DFT results

Q: What does DFT (PBEsol) give for PdCo₂Si₂ [P4/mbm, No. 127]?
A: The density of states within about 0.4 eV of the Fermi level is 0.546 states/eV per atom.

Task: estimate the PET-OMat-S (machine-learned potential) result for WMo₃Ta₄N₄ [I4mm, No. 107].
Answer: shear modulus (Hill average) 157.9 GPa, Young's modulus (Hill average) 404.2 GPa, highest zone-centre vibration of the computed cell 603.7 cm⁻¹, energy of mixing from TaMoN and TaWN in the P4/nmm structure -1.029 meV/atom, Poisson's ratio (Hill average) 0.280 and longitudinal speed of sound in a polycrystal 6.123 km/s

Q: What does r2SCAN meta-GGA give for a thin (110)-oriented layer of PdPtSc₂ (about 9 Å thick, with Ru for the outermost Pd) (remark: doubtful)?
A: The density of states within about 0.2 eV of the Fermi level is 0.562 states/eV per atom.

Task: estimate the optPBE-vdW result for the (311) face of awaruite (FeNi₃) (6.3 Å film).
Answer: work function 4.80 eV

Task: estimate the HSE06 hybrid DFT result for the Fe_Zn⁰ defect in FeZnPO₅ [P1̄, No. 2] (32-atom cell).
Answer: calculated gap between filled and empty levels 1.693 eV, net spin moment of the cell 4 μB and largest spin moment on one atom 4.100 μB

Q: What does HISS give for the (110) surface of Ta5Ru3 [P4/mmm] (4.5 Å film) (remark: doubtful: it includes the strain energy of another functional's geometry)?
A: The surface energy is 2.82 J/m2.

Q: What does r2SCAN meta-GGA give for Al₃In₅PSb₇ [Pm, No. 6]?
A: The lattice constant a is 7.752 Å, the lattice constant b is 4.461 Å and the lattice constant c is 14.85 Å.

Q: What does MACE-MPA-0 (machine-learned potential) give for Li substituting for Ge in A15 V3Ge [Pm-3n] (1 in 8)?
A: The substitution energy is 2.72 eV.

Task: estimate the SG4 result for the Si_Ga defect in Ga₂Pd₅YLa [P4/mmm, No. 123] (1 in 8) (remark: doubtful: it includes the strain energy of another functional's geometry).
Answer: substitution energy -0.67 eV

Task: estimate the SevenNet-l3i5 (machine-learned potential) result for Bi₂Ga₂Ni₄Ti₃Hf [C2, No. 5].
Answer: bulk modulus 113 GPa

Q: What does BEEF-vdW give for the (101̄1) face of Co₃Fe₄ [R3̄m, No. 166] (10.1 Å film)?
A: The density of states within about 0.2 eV of the Fermi level is 0.719 states/eV per atom, the spin polarisation near the Fermi level is -57.37 % and the largest spin moment on one atom is 2.947 μB.

Task: estimate the r2SCAN+rVV10 result for the V_S⁰ defect (site 5 of 5) in ReMo₃S₅Se₃ [Cm, No. 8] (24-atom cell).
Answer: density of states within about 0.4 eV of the Fermi level 0.358 states/eV per atom

Q: What does HSE06 hybrid DFT give for a (110) film of CaLaPdAu (about 10 Å thick, with Ni for the outermost Au)?
A: The work function is 2.60 eV.

Q: What does HSE06 hybrid DFT give for the V_Cu⁰ defect (site 2 of 2) in Cu₂AgMg [I4̄m2, No. 119] (32-atom cell, from the pure elements) (remark: doubtful: it includes the strain energy of another functional's geometry)?
A: The defect formation energy is 0.68 eV.

Task: estimate the r2SCAN meta-GGA result for the (112̄0) face of In₄Ni₂Mg [R3̄m, No. 166] (10.7 Å film).
Answer: work function 4.22 eV

Task: estimate the r2SCAN+D3(BJ) result for the Hf_Ti defect (site 3 of 3) in Ru₆NbTa₂Ti₃ [Fmm2, No. 42] (1 in 6).
Answer: density of states within about 0.4 eV of the Fermi level 1.004 states/eV per atom